Calculated properties

crystal	symmetry	case	theory	remark	a_iso(¹⁰⁷Ag) [MHz]	anisotropic ¹⁰⁷Ag hyperfine constant b (A∥ = a + 2b) [MHz]
wurtzite AlN	P63mc	Ag on Al's site, charge -1, spin 1/2, about C3v symmetry, nucleus: Ag with 4 N at 2.14 to 2.18 Å, part of the defect, 2.14 Å from the atom with the most spin	PBEsol on HSE06 geometries	transition-metal guests' couplings missed their lab check; the orbital term is left out, and may be large	31.7	-24.9